DFT results

Crystal	Symmetry	System	Method	Remark	Result
monoclinic hafnium(IV) oxide	P2₁/c, no. 14	W(Hf) center, charge -2, spin 1, about C1 symmetry, nucleus: O with 3 Hf at 2.14 to 2.20 Å and 1 W at 2.36 Å, 2.36 Å from the atom with the most spin	HSE06	this charge is never the stable one	¹⁷O HFC principal value A_ii (lowest in magnitude) -4.96 MHz; ¹⁷O A-tensor eigenvalue of intermediate magnitude -7.55 MHz; ¹⁷O A-tensor eigenvalue of largest magnitude -10.7 MHz; A_iso^core(¹⁷O) 0.93 MHz
Si(001)–SiO₂ interface model 2	-	O atom (bonded to 2 Si at 1.62 Å with an angle of 124°; 3.3 Å from the defect's centre; 5.0 Å into the amorphous SiO2 from the interface) at an O vacancy (charge 0; 5.2 Å into the amorphous SiO2 from the interface) in a stack	HSE06 ΔSCF	atoms' shifts narrowly missed their lab check; one small model of the interface	O 1s core-level shift with respect to the mean binding energy in the interior of a-SiO₂ without the defect 0.03 eV
diamond cubic Si	Fd-3m	In on Si's site next to a vacancy of Si, charge -2, spin 1/2, about C2h symmetry, nucleus: Si with 4 Si at 2.35 to 2.36 Å, 3.92 Å from the atom with the most spin, mean of 4 alike	DD-PBE0 on HSE06 geometries	-	spin-up minus spin-down electron count in the atom's Voronoi cell 0.014 electrons
Ti(CH₂)Cl₃ on the Si-terminated (021) facet of TiSi₂ in the C49 structure (axis convention a < c < b)	-	-	rev-vdW-DF2	-	q_Bader(ads) -1.07 e; change in work function due to adsorption of one adsorbate per 1.36 nm² 0.42 eV; upper end of the adsorbate's harmonic vibrational spectrum 2975 1/cm
polar orthorhombic (Pca21) HfO₂ with N on 9.38% of the anion sites and compensating vacancies on 4.69% of the O sites	-	Hf₃₂O₅₅N₆ periodic cell, no epitaxial constraint, relaxed lattice	LDA	-	one third of the trace of the static dielectric tensor at fixed strain 24.1; static dielectric constant along the long a axis at fixed strain 20.7; ε_22(0), electronic plus ionic, at fixed strain 23.4; clamped static relative permittivity along the polar axis c 28.2
the reaction CH3N(CH2)CH2CH2N(CH3)CH3* → CH3N(CH2)CH2CHN(CH3)CH3* + H* on Co/Si-terminated CoSi(100)	-	-	harmonic transition-state theory on RPBE//rev-vdW-DF2	-	log10 of the rate constant of the forward reaction in s⁻¹ at 200 °C 5.6; log10 of the rate constant of the forward reaction in s⁻¹ at 300 °C 7.2; log10 of the rate constant of the forward reaction in s⁻¹ at 400 °C 8.4; log10(k_rev/s⁻¹) at 300 °C, per site at unit coverages 9.1
alpha-aluminum(III) oxide	-	(F(O)–Ga(Al)) defect complex, charge -1, atom: Al with 5 O at 1.81 to 1.99 Å and 1 F at 1.90 Å, 1.9 Å from the defect	HSE06 ΔSCF on r2SCAN geometries	such values missed their lab check, which had only other elements	change in aluminum 2p binding energy from its perfect-crystal value 0.11 eV
low-density a-InGaZnO₄ model with ρ = 5.24 g·cm⁻³	-	O atom (of a hydroxyl; neighbours In at 2.22 Å (which has 5 O), In at 2.23 Å (6 O), In at 2.41 Å (3 O); H at 0.972 Å; 0.97 Å from the defect) at interstitial H (charge -1; as a hydroxyl; nearest metals In at 2.5 Å, In at 2.7 Å, Zn at 2.8 Å, In at 2.8 Å and In at 3.1 Å)	LAK on r2SCAN geometries	such values missed their lab check; a learned potential made the glass; metals trap two of the electrons, and in HSE06 such forms are almost never as stable as charge +1; includes a lasting rearrangement of the glass	C_Q(¹⁷O) -6.46 MHz; quadrupole asymmetry parameter η 0.16
tetragonal tungsten silicide (WSi₂)	I4/mmm, no. 139	(102) surface, outer planes as cut: Si/W/Si/Si at depths of 0.0/0.4/0.8/1.2 Å, axes: 3.2 × 3.2 × 7.9 Å	rev-vdW-DF2	not checked against measurements	E_surf 2.54 J/m²
hcp Ru(0001) / one sheet of h-BN / hcp Ru(0001) junction	-	stack given bottom to top, 13:16:13 coincidence cells, strain up to 1.4%, sequential in-plane rotations 14° then 14° of the close-packed rows relative to the layer below, sheet referenced to its zigzag rows	r2SCAN + Landauer transport	this method missed its lab check on sharp joins of pure metals; an idealized interface; a layer is distorted or partly rebuilt	resistance–area product (RA) 3.08 fΩ m²; ⟨R⟩, average electron reflection probability 83.8 %; ballistic Landauer conductance per unit area 0.2718 ×10¹⁵ S/m²
free pair of neutral magnesium and zirconium atoms	-	most stable electronic state found within the spin-unrestricted approach	scalar-relativistic r2SCAN	-	number of unpaired electrons (n_α − n_β) at r = 0.5 Å 2; number of unpaired electrons (n_α − n_β) at r = 0.6 Å 0.00; number of unpaired electrons (n_α − n_β) at r = 0.7 Å 0.00; number of unpaired electrons (n_α − n_β) at r = 0.8 Å 0.00; number of unpaired electrons (n_α − n_β) at r = 0.9 Å 0.00; number of unpaired electrons (n_α − n_β) at r = 1 Å 4
free-standing rutile (P42/mnm) TiO₂(101) slab with 2 cation layers	-	uncovered surfaces	PBEsol on r2SCAN+rVV10 geometries	not checked against measurements; these methods wrongly put other TiO2 phases below rutile	formation energy from the bulk rutile polymorph (P42/mnm) 774.4 meV per cation
Cl in place of one Rh atom 4.5 Å below the stepped Rh(211) surface	-	-	RPBE on rescaled rev-vdW-DF2 geometries	the same calculation in rev-vdW-DF2 missed its lab check on pure metals	Cl_Rh defect formation energy with chemical potentials fixed by gas-phase HCl minus ½ H₂ for Cl and the elemental solid for Rh 3.97 eV
the aqueous cleavage of the Si-O bond of Si(OH)F2-OSiH3 (a cluster model of SiO2) by water (helped by NH4⁺)	-	3 further explicit waters, etchant at 1 mol/L, an alternative to the lowest path found, associative path	r2SCAN-D4/SMD//B3LYP-D4	this method missed its lab check	Gibbs free energy barrier at 25 °C (largest rise from the reactants or any preceding minimum) 46.7 kJ/mol
GaAs (001) (beta2(2x4) reconstruction, otherwise clean)	-	reaction H* + H* → H2(g) (recombinative desorption) at a threefold atom at the trench's edge and the dimer atom that it bears (Ga-H and As-H), surface supercell of 2.55 nm²	transition-state theory on rev-vdW-DF2//r2SCAN+rVV10	r2SCAN+rVV10 missed its lab check on barriers; a higher saddle may lie on the way	log10 of k in 1/s for the activated step at a temperature of 400 °C 3.0; log10 of k in 1/s for the activated step at a temperature of 550 °C 4.9; log10 of k in 1/s for the activated step at a temperature of 700 °C 6.2
aqueous cleavage of the Si-H bond of SiH-H on an edge of a ten-atom cage cut from silicon and capped with H, as on a (100) face (a cluster model of silicon) by water	-	in neat water with 3 additional explicit waters, direct route without adduct formation	LC-ωPBE-D3(BJ)/SMD//B3LYP-D4	this method missed its lab check	Gibbs free energy barrier at 25 °C (largest rise from the reactants or any preceding minimum) 134.2 kJ/mol; log10 of the per-bond transition state theory rate in s⁻¹ at 25 °C in pure H2O -10.7
gas-phase reaction MoOCl4 + SiH4 → Mo(O)HCl3 + SiH3Cl	-	-	PBE0-D3(BJ)	not checked against measurements	ΔH_rxn at 298 K -28.3 kJ/mol; ΔS of reaction at T = 298 K and p = 1 bar 32 J/(mol K)
amorphous In-Ga-Zn oxide (In:Ga:Zn = 1:1:2)	-	O atom (bonded to 2 In and 2 Zn; 4.00 Å from the defect) at an O vacancy holding one H (charge +1; as H on metal; the missing O was bonded to 2 Ga and 1 Zn; nearest metals Ga at 1.7 Å, Ga at 1.9 Å, Zn at 2.0 Å, In at 3.2 Å and Zn at 3.4 Å)	r2SCAN	such values missed their lab check; a learned potential made the glass	C_Q(¹⁷O) -1.97 MHz; quadrupole asymmetry parameter η 0.82
CaCl₂ → CaCl + Cl (gas phase)	-	-	ωB97M-V//ωB97X-D3(BJ)	not checked against measurements	BDE(0 K) 5.02 eV
C	Fd-3m	Pd on C's site, charge -1, 3 unpaired electrons	r2SCAN	-	onsite force constant Φ_ii of the palladium atom along any direction 38.5 eV/Å²
interstitial O in amorphous In-Ga-O with an In/Ga atomic ratio of 1/1	-	site relaxing to a peroxide at q = 0, d(O–Ga) = 1.92 Å and d(O–In) = 2.27 Å on the first O, d(O–Ga) = 1.91, 2.05 Å on the second	HSE06	a learned potential made the glass; not checked against measurements, and a related check on crystals missed; one site in one model	charge-state transition level (0/−2) referenced to the VBM 1.98 eV
polar orthorhombic (Pca21) ZrO2 with Mg on 3.12% of the cation sites and compensating vacancies on 1.56% of the O sites	-	(001) film at -3% biaxial strain, one quasi-random Zr31MgO63 cell, uniform polarization reversal through the tetragonal structure	r2SCAN+rVV10	-	anion switching displacement relative to the cations (mean) 0.586 Å; path-averaged dynamical charge of the anion -2.07 e
aqueous-phase [AgI₂]−	-	singlet state, linear geometry	ωB97M-V/SMD//B3LYP-D4 with no outer waters	-	IAO-derived charge on the silver atom 0.48 e; average net charge per I ligand from IAO population analysis -0.74 e
CaPtCd	Pnma	r2SCAN structure, axes b < a < c	LAK + Boltzmann transport with a constant mean free path	the same calculation in r2SCAN missed its lab check	ordinary R_H (B ∥ a, B → 0, 295 K) 0.137 ×10⁻¹⁰ m³/C; low-field ordinary Hall constant at 295 K for a field applied along the b direction (positive if hole-like) -3.36 ×10⁻¹⁰ m³/C; low-field ordinary Hall coefficient R_H at 295 K for B ∥ c -1.44 ×10⁻¹⁰ m³/C; low-field ordinary Hall constant at 295 K, averaged over field directions (positive if hole-like) -1.55 ×10⁻¹⁰ m³/C
free pair of neutral yttrium and technetium atoms	-	lowest-energy electronic solution found, vs. two non-interacting atoms	scalar-relativistic CCSD(T)	not checked against measurements	V(r = 1 Å) 186.0 eV; V(r = 1.1 Å) 112.9 eV; V(r = 1.2 Å) 68.36 eV; V(r = 1.3 Å) 40.76 eV; V(r = 1.4 Å) 23.41 eV; V(r = 1.5 Å) 12.57 eV
Rh2Si-terminated MnP-type RhSi(101) / 7.7 Cl atoms per nm² / Rh2Si-terminated MnP-type RhSi(101) junction	-	layers from bottom to top, close-packed rows in parallel, the two leads related by a twin	PBEsol + Landauer transport	the same calculation in r2SCAN missed its lab check on sharp joins of pure metals; an idealized interface; sensitive to the cell, as the crystal has few channels	resistance–area product (RA) 12.8 fΩ m²; ⟨R⟩, average electron reflection probability 69.5 %; ballistic Landauer conductance per unit area 0.05445 ×10¹⁵ S/m²
the gas-phase dissociative ionization e⁻ + MgCl(NCO) → Mg(NCO)⁺ + Cl + 2 e⁻	-	-	r2SCAN-D4//ωB97X-D3(BJ)	not checked against measurements	0 K thermochemical threshold energy 12.53 eV
amorphous phase of In-Ga-Zn-O with 4:1:1 cation stoichiometry	-	O atom (bonded to 4 In; 3.42 Å from the defect) at an O vacancy holding one H (charge -1; as H on metal; the missing O was bonded to 2 In and 1 Ga; nearest metals In at 1.7 Å, In at 1.8 Å, In at 2.1 Å, In at 3.0 Å and In at 3.6 Å)	r2SCAN	such values missed their lab check; a learned potential made the glass; it may ionize in a larger cell; metals trap two of the electrons, and in HSE06 such forms are almost never as stable as charge +1; the sign means little, as η is near 1	C_Q(¹⁷O) 2.93 MHz; quadrupole asymmetry parameter η 0.92
splitting of an adsorbed CCCC molecule into 2 C2 adspecies on Mo(321)	-	-	optB88-vdW//rev-vdW-DF2	not checked against measurements	ΔE_r (each adsorbed species calculated separately) -1.10 eV
MoO2Cl2 adsorbed on AlN(0001), with NH2 on three in four of the top Al atoms and NH3 on the rest	-	coverage 1.00 per nm², intact	r2SCAN+rVV10	the slab has an unscreened polarization field	surface deformation energy 0.69 eV; molecular deformation energy on adsorption 0.94 eV; adsorbate-surface interaction energy E_int at the adsorbed geometry -2.26 eV; dispersion component of the adsorption energy from the nonlocal correlation functional -0.37 eV; ΔZPE_ads 0.02 eV; highest normal-mode wavenumber of the adsorbate in the harmonic approximation 998 1/cm
amorphous In-Ga-Zn oxide (In:Ga:Zn = 4:2:3)	-	O atom (bonded to 3 In and 1 Zn; 3.75 Å from the defect) at interstitial H (charge -1; as H on metal; nearest metals In at 1.8 Å, Zn at 1.8 Å, Ga at 2.8 Å, In at 2.9 Å and Zn at 3.0 Å)	LAK on r2SCAN geometries	such values missed their lab check; a learned potential made the glass; usually not the lowest form at this charge	C_Q(¹⁷O) -2.53 MHz
Ca-Ge codoped zincblende AlN with 8.33% and 8.33% of the cations replaced, respectively	-	zero pressure, one Al₄₀Ca₄Ge₄N₄₈ SQS	r2SCAN	not checked against measurements	energy relative to the wurtzite phase 32.0 meV per formula unit